Computed values

CCSD(T) with measured sublimation enthalpies gives the reaction MoCl₅(gas) + 5/3 NH₃(gas) ⟶ Mo(solid) + 5/6 N₂(gas) + 5 HCl(gas) an enthalpy of reaction at 298 K of -0.19 eV. ωB97M-V with measured sublimation enthalpies predicts that the reaction Ru(MeCp)2(g) + 5 chd(g) → Ru(s) + 5 C6H6(g) + 6 C2H4(g) (chd: 1,3-cyclohexadiene) (remark: this method missed its lab check) has an enthalpy of reaction at 298 K of 0.13 eV. ωB97M-V with measured sublimation enthalpies predicts that the reaction Rh(acac)(CO)2(g) + 3/2 Al(CH3)3(g) → Rh(s) + 3/2 Al(acac)(CH3)2(g) + 1/8 Hacac(g) + 3/8 CO2(g) (Hacac: acetylacetone (enol), acac: acetylacetonate) (remark: this method missed its lab check) has an enthalpy of reaction at 298 K of -4.73 eV. ωB97M-V with measured sublimation enthalpies gives the reaction IrH(CO)4(g) + 9/4 O2(g) → Ir(s) + 4 CO2(g) + 1/2 H2O(g) (remark: this method missed its lab check) an enthalpy of reaction at 298 K of -11.28 eV.